formula  space group  method  result
B20 CrGe  -  DFT-PBEsol  modulus of rigidity (G) 101 GPa; Young's modulus 253 GPa
CaMnAl2O6  P21/c  r2SCAN+U  formation energy from the elements -2.97 eV per atom
AlHTe  P3m1  r2SCAN+rVV10  net magnetization 0.00 μB/atom
Ga$_{4}$Ge$_{3}$  C2/c  DFT (r2SCAN)  mass density 5.52 g cm⁻³; energy relative to the most stable decomposition products 35 meV/atom; cohesive energy of the solid 3.25 eV per atom; electronic density of states at the Fermi level N(E$_{F}$) 0.13 per eV per atom